Calculated properties

formula & space group & functional & result \\
\hline
AsHfSi & P4/nmm, tetragonal & r2SCAN & mass density 8.82 g/cc; E$_{coh}$ 5.38 eV per atom; total DOS at the Fermi energy 0.302 per eV per atom \\
HgBe2Te3 & I-4m2 & r2SCAN+rVV10 & mass density 6.38 g/cc; E$_{coh}$ 2.98 eV per atom \\
O$_{4}$PbRe & Cmcm, orthorhombic & r2SCAN & mass density 9.28 g/cc; energy above the lowest-energy combination of other phases -2 meV/atom; E$_{coh}$ 5.25 eV per atom; total DOS at the Fermi energy 0.21 per eV per atom \\
SbSn$_{2}$Tl & I$\bar{4}$2d, tetragonal & r2SCAN & mass density 6.34 g/cc; energy above the lowest-energy combination of other phases 132 meV/atom; E$_{coh}$ 2.68 eV per atom; total DOS at the Fermi energy 0.09 per eV per atom \\
AsGeO$_{7}$Sb & P$\bar{1}$, triclinic & r2SCAN+rVV10 & mass density 4.49 g/cc; energy above the lowest-energy combination of other phases 44 meV/atom; E$_{coh}$ 4.52 eV per atom \\
CaCl$_{4}$Cs$_{2}$ & Pbam, orthorhombic & r2SCAN & mass density 2.95 g/cc; energy above the lowest-energy combination of other phases 42 meV/atom; E$_{coh}$ 3.70 eV per atom \\
OsPt3Sb3As3Te2 & R3 & r2SCAN+rVV10 & mass density 10.71 g/cc; E$_{coh}$ 4.43 eV per atom; total DOS at the Fermi energy 0.218 per eV per atom \\
Ba2In2O5 & Ima2 & r2SCAN+U & mass density 6.33 g/cc; energy above the lowest-energy combination of other phases 1 meV/atom \\